{"formula": "Bi3 Ca3 Rh2", "sg": "Cmcm", "xc": "r2SCAN+rVV10", "EFG tensor eigenvalue Vzz for Rh [×10²¹ V/m²]": 5.67, "electric field gradient asymmetry η at the rhodium nucleus": 0.06}